With r2SCAN, we obtain for Ga4CoSr (#51) a states at the Fermi level per eV per atom of its element (Sr 4d) of 0.22, a states at the Fermi level per eV per atom of its element (Co 3d) of 0.62, a states at the Fermi level per eV per atom of its element (Ga 4s) of 0.029 and a states at the Fermi level per eV per atom of its element (Ga 4p) of 0.24.

With r2SCAN, we obtain for LaCa12Sr3 (#123) a states at the Fermi level per eV per atom of its element (Sr 4d) of 1.12, a states at the Fermi level per eV per atom of its element (Ca 3d) of 0.63, a states at the Fermi level per eV per atom of its element (La 5d) of 0.98 and a states at the Fermi level per eV per atom of its element (La 4f) of 0.085.

With r2SCAN, we obtain for URb2Sb3O12 (#166) a states at the Fermi level per eV per atom of its element (U 6d) of 0.012, a states at the Fermi level per eV per atom of its element (U 5f) of 0.16, a states at the Fermi level per eV per atom of its element (Sb 5s) of 0.004, a states at the Fermi level per eV per atom of its element (Sb 5p) of 0.010 and a states at the Fermi level per eV per atom of its element (O 2p) of 0.51.

Calculations on Fe2Zr2Ge2C (#12) with r2SCAN yield a states at the Fermi level per eV per atom of its element (Zr 4d) of 0.41, a states at the Fermi level per eV per atom of its element (Fe 3d) of 0.36, a states at the Fermi level per eV per atom of its element (Ge 4s) of 0.006, a states at the Fermi level per eV per atom of its element (Ge 4p) of 0.088 and a states at the Fermi level per eV per atom of its element (C 2p) of 0.065.

With r2SCAN, we obtain for ZnAu6Ca (#123) a states at the Fermi level per eV per atom of its element (Ca 3d) of 0.33, a states at the Fermi level per eV per atom of its element (Au 5d) of 0.064 and a states at the Fermi level per eV per atom of its element (Zn 3d) of 0.006.

Calculations on Zr3CoRh2 (Cmmm) with r2SCAN yield a states at the Fermi level per eV per atom of its element (Zr 4d) of 0.62, a states at the Fermi level per eV per atom of its element (Co 3d) of 0.23 and a states at the Fermi level per eV per atom of its element (Rh 4d) of 0.55.

Calculations on Sc4NiC2 (Cmcm) with r2SCAN yield a states at the Fermi level per eV per atom of its element (Sc 3d) of 0.58, a states at the Fermi level per eV per atom of its element (Ni 3d) of 0.36 and a states at the Fermi level per eV per atom of its element (C 2p) of 0.19.

With r2SCAN+U, we obtain for Mn4La3CaO12 (#6) a states at the Fermi level per eV per atom of its element (Ca 3d) of 0.004, a states at the Fermi level per eV per atom of its element (La 5d) of 0.006, a states at the Fermi level per eV per atom of its element (La 4f) of 0.003, a states at the Fermi level per eV per atom of its element (Mn 3d) of 0.23 and a states at the Fermi level per eV per atom of its element (O 2p) of 0.059.

Calculations on Sr3Bi2V3O14 (P-1) with r2SCAN yield a states at the Fermi level per eV per atom of its element (Sr 4d) of 0.013, a states at the Fermi level per eV per atom of its element (Bi 6s) of 0.42, a states at the Fermi level per eV per atom of its element (Bi 6p) of 0.13, a states at the Fermi level per eV per atom of its element (V 3d) of 0.034 and a states at the Fermi level per eV per atom of its element (O 2p) of 0.23.

With r2SCAN, we obtain for Al3Mo2Nb4C3 (#15) a states at the Fermi level per eV per atom of its element (Nb 4d) of 0.52, a states at the Fermi level per eV per atom of its element (Mo 4d) of 0.74, a states at the Fermi level per eV per atom of its element (Al 3p) of 0.086 and a states at the Fermi level per eV per atom of its element (C 2p) of 0.059.

Calculations on Zn2Pd8P (#123) with r2SCAN yield a states at the Fermi level per eV per atom of its element (Pd 4d) of 0.55, a states at the Fermi level per eV per atom of its element (Zn 3d) of 0.017 and a states at the Fermi level per eV per atom of its element (P 3p) of 0.37.

Calculations on Al5CoMn (#123) with r2SCAN yield a states at the Fermi level per eV per atom of its element (Mn 3d) of 0.47, a states at the Fermi level per eV per atom of its element (Co 3d) of 0.40 and a states at the Fermi level per eV per atom of its element (Al 3p) of 0.16.

With r2SCAN, we obtain for In2NiY5 (#55) a states at the Fermi level per eV per atom of its element (Y 4d) of 0.79, a states at the Fermi level per eV per atom of its element (Ni 3d) of 0.42, a states at the Fermi level per eV per atom of its element (In 5s) of 0.017 and a states at the Fermi level per eV per atom of its element (In 5p) of 0.50.

With r2SCAN, we obtain for In3Au2Sr3 (#63) a states at the Fermi level per eV per atom of its element (Sr 4d) of 0.61, a states at the Fermi level per eV per atom of its element (Au 5d) of 0.094, a states at the Fermi level per eV per atom of its element (In 5s) of 0.044 and a states at the Fermi level per eV per atom of its element (In 5p) of 0.90.

With r2SCAN, we obtain for Ni7Sb3 (#12) a states at the Fermi level per eV per atom of its element (Ni 3d) of 0.69, a states at the Fermi level per eV per atom of its element (Sb 5s) of 0.052 and a states at the Fermi level per eV per atom of its element (Sb 5p) of 0.36.

With r2SCAN+rVV10, we obtain for Sn4MgAs5 (#156) a states at the Fermi level per eV per atom of its element (Sn 5s) of 0.030, a states at the Fermi level per eV per atom of its element (Sn 5p) of 0.041, a states at the Fermi level per eV per atom of its element (As 4s) of 0.011 and a states at the Fermi level per eV per atom of its element (As 4p) of 0.15.

Calculations on K2LaPaSe4 (P2/m) with r2SCAN+rVV10 yield a states at the Fermi level per eV per atom of its element (La 5d) of 0.35, a states at the Fermi level per eV per atom of its element (La 4f) of 0.049, a states at the Fermi level per eV per atom of its element (Pa 6d) of 0.72, a states at the Fermi level per eV per atom of its element (Pa 5f) of 1.30 and a states at the Fermi level per eV per atom of its element (Se 4p) of 0.039.

Calculations on Ga10NiSr3 (#47) with r2SCAN yield a states at the Fermi level per eV per atom of its element (Sr 4d) of 0.47, a states at the Fermi level per eV per atom of its element (Ni 3d) of 0.30, a states at the Fermi level per eV per atom of its element (Ga 4s) of 0.025 and a states at the Fermi level per eV per atom of its element (Ga 4p) of 0.33.

Calculations on Sn2PdIrSr (#129) with r2SCAN yield a states at the Fermi level per eV per atom of its element (Sr 4d) of 0.46, a states at the Fermi level per eV per atom of its element (Ir 5d) of 0.55, a states at the Fermi level per eV per atom of its element (Pd 4d) of 0.25, a states at the Fermi level per eV per atom of its element (Sn 5s) of 0.061 and a states at the Fermi level per eV per atom of its element (Sn 5p) of 0.48.

With r2SCAN, we obtain for CuPd6Ti5 (#71) a states at the Fermi level per eV per atom of its element (Ti 3d) of 1.17, a states at the Fermi level per eV per atom of its element (Pd 4d) of 0.27 and a states at the Fermi level per eV per atom of its element (Cu 3d) of 0.13.

Calculations on In2PdBa8 (#12) with r2SCAN yield a states at the Fermi level per eV per atom of its element (Ba 5d) of 0.37, a states at the Fermi level per eV per atom of its element (Pd 4d) of 0.041, a states at the Fermi level per eV per atom of its element (In 5s) of 0.009 and a states at the Fermi level per eV per atom of its element (In 5p) of 0.44.

With r2SCAN, we obtain for RhMn2S4 (#12) a states at the Fermi level per eV per atom of its element (Mn 3d) of 0.20, a states at the Fermi level per eV per atom of its element (Rh 4d) of 0.17 and a states at the Fermi level per eV per atom of its element (S 3p) of 0.18.

With r2SCAN, we obtain for In3Ni12Mn (#123) a states at the Fermi level per eV per atom of its element (Mn 3d) of 0.33, a states at the Fermi level per eV per atom of its element (Ni 3d) of 0.65, a states at the Fermi level per eV per atom of its element (In 5s) of 0.11 and a states at the Fermi level per eV per atom of its element (In 5p) of 0.17.

Calculations on NbIr3Rb2O12 (#5) with r2SCAN yield a states at the Fermi level per eV per atom of its element (Ir 5d) of 0.69, a states at the Fermi level per eV per atom of its element (Nb 4d) of 0.061 and a states at the Fermi level per eV per atom of its element (O 2p) of 0.16.